* MgMnAu2 [Fm-3m]: WC computed band gap 0.0 eV
* PrSCl [P4/nmm], +3.6% shear strain between [110] and [001]: B3LYP computed band gap 2.2 eV
* In5 N4 P1 [R3m, No. 160], +2% uniaxial strain along [11-20], other dimensions held: GGA-PBEsol computed band gap 0.0 eV
* Cs1 F6 Tc1 [R-3m, No. 166], +1.5% biaxial strain in the (0001) plane: GGA-PBEsol computed band gap 0.0 eV
* Ca1 Ga1 Ir1 Sn1 [Cmc2_1, No. 36], at 2 GPa: HSE12s+SOC computed band gap 0.0 eV
* ordered In0.5Al0.5O [Cm, No. 8]: TM computed band gap 0.8 eV
* body-centered cubic Nb, -2% uniaxial strain along [001]: HSE computed band gap 0.0 eV; vs lab value: unstrained Nb (Im-3m): band gap 0 eV (a metal, no gap)
* Cs2 Pb2 S1 Te2 [C2/m, No. 12]: GGA-PBEsol computed band gap 0.8 eV
* Ir2 Pt1 Si2 [P-3m1, No. 164]: r²SCAN computed band gap 0.0 eV
* Al2 O5 Si1 [Pnnm, No. 58], at 16 GPa: r²SCAN computed band gap 6.0 eV; vs lab value: Al2 O5 Si1 (andalusite, Pnnm) at ambient pressure: band gap 9.2 eV (300 K, normal-incidence specular reflectance)
* B1 Cu2 In1 Se4 [Aem2, No. 39]: HSE computed band gap 0.9 eV
* ordered Zr0.75Ti0.25S2 [R-3m, No. 166], at 2 GPa: HSE06+D3 computed band gap 1.1 eV
* Co6 Ni1 Ta2 V2 [P3m1, No. 156], -1.5% biaxial strain in the (0001) plane: r²SCAN computed band gap 0.0 eV
* La1 Mg1 Pd1 [P-62m, No. 189]: WC computed band gap 0.0 eV
* Ba1 F6 Re1 [R-3, No. 148]: r²SCAN computed band gap 2.7 eV
* Lu1 O1 P1 Zn1 [R-3m, No. 166], -1.2% uniaxial strain along [0001]: r²SCAN computed band gap 1.5 eV